Calculated properties

1. PbSnTe<sub>2</sub> (lead tin telluride) (space group R-3m): r²SCAN mass density 7.17 g/cm^3, cohesion energy 3.03 eV per atom
2. (SOCl2)2(Cl2) (space group P-1): PET-MAD, harmonic (on a structure that the potential relaxed and DFT didn't) lowest zone-center optical phonon frequency (MLIP, imaginary shown as negative) 27 1/cm, maximum phonon frequency at Γ from a machine-learned interatomic potential (no NAC) 1215 1/cm, lowest vibrational wavenumber among modes that double the unit cell (machine-learned force field, negative when imaginary) -2 1/cm, maximum phonon frequency (machine-learning potential) 1217 1/cm
3. B<sub>7</sub>Se<sub>2</sub> (space group C2): r2SCAN+rVV10 mass density 3.93 g/cm^3, cohesion energy 5.61 eV per atom
4. Cs<sub>3</sub>Ba<sub>2</sub>SbBr<sub>4</sub> (space group R-3m): r²SCAN mass density 4.00 g/cm^3, E<sub>compound</sub> − E<sub>competing</sub> phases 11 meV atom⁻¹, cohesion energy 3.33 eV per atom
5. Ag<sub>2</sub>F<sub>9</sub> (silver fluoride) (space group P321): GGA-PBE V/N 16.4 Å^3/atom
6. NaMg4As3 (space group R-3m): r²SCAN mass density 3.09 g/cm^3, E<sub>compound</sub> − E<sub>competing</sub> phases 24 meV atom⁻¹, cohesion energy 2.84 eV per atom
7. KCoO<sub>2</sub> (potassium cobalt oxide) (space group I-42d): r2SCAN linear response energy width of the spin-wave dispersion from a linear-response (LR) calculation 138 meV, Weiss temperature from linear-response exchange parameters -850 K, magnon velocity from linear response 40.3 km s⁻¹
8. Yb<sub>3</sub>ZrF<sub>10</sub> (ytterbium zirconium fluoride) (space group Cmcm): PBE0 calculated E<sub>g</sub> 3.01 eV
9. Li<sub>2</sub>MnVO<sub>4</sub> (lithium manganese vanadium oxide) (space group Pc): r2SCAN+U mass density 4.15 g/cm^3, E<sub>compound</sub> − E<sub>competing</sub> phases 43 meV atom⁻¹
10. lithium osmate (space group R-3): r²SCAN V/N 10.8 Å^3/atom
11. Ba<sub>5</sub>As<sub>2</sub>Te<sub>2</sub> (space group C2/m): r²SCAN net magnetization 0.00 μ_B/atom
12. Co4I3Br9 (space group R-3): HSE06 calculated E<sub>g</sub> 2.18 eV
13. Ba<sub>2</sub>SbTe (space group C2/m): r²SCAN net magnetization 0.00 μ_B/atom
14. Be<sub>4</sub>MnSe<sub>5</sub> (beryllium manganese selenide) (space group I-4): r²SCAN V/N 18.6 Å^3/atom
15. Ba2IrTaS6 (space group P-3m1): r2SCAN+rVV10 mass density 6.06 g/cm^3, E<sub>compound</sub> − E<sub>competing</sub> phases 5 meV atom⁻¹, cohesion energy 5.45 eV per atom
16. Sr<sub>4</sub>Cu<sub>2</sub>S<sub>3</sub> (strontium copper sulfide) (space group P-3m1): r²SCAN net magnetization 0.00 μ_B/atom
17. K<sub>2</sub>Zn<sub>2</sub>Te<sub>3</sub> (potassium zinc telluride) (space group Amm2): r²SCAN ΔH<sub>f</sub> -0.80 eV per atom
18. AgPN<sub>2</sub> (space group I-42d): AFQMC on cohesion (against r2SCAN) AFQMC correction to E<sub>coh</sub> 0.04 eV per atom
19. Mn<sub>4</sub>NBr<sub>5</sub> (space group P-3m1): r2SCAN+U+rVV10 ΔH<sub>f</sub> -1.00 eV per atom
20. CuMn<sub>2</sub>Ge<sub>2</sub>O<sub>6</sub>(OH)<sub>4</sub> (space group P2<sub>1</sub>/c): r²SCAN E<sub>compound</sub> − E<sub>competing</sub> phases 56 meV atom⁻¹
21. ordered RbI<sub>1.5</sub>Br<sub>1.5</sub> (space group P2<sub>1</sub>/m): r2SCAN+rVV10 mass density 4.36 g/cm^3, E<sub>compound</sub> − E<sub>competing</sub> phases 2 meV atom⁻¹, cohesion energy 2.36 eV per atom
22. EuTiF<sub>6</sub> (europium titanium fluoride) (space group Fm-3m): r²SCAN ΔH<sub>f</sub> -3.89 eV per atom
23. Ag<sub>2</sub>MnTeO<sub>6</sub> (space group P-31c): r²SCAN calculated lowest direct bandgap 1.08 eV
24. Li<sub>2</sub>Rh<sub>3</sub>B<sub>2</sub> (lithium rhodium boride) (space group Pbam): GGA-PBE G 80 GPa, elastic modulus (E) 206 GPa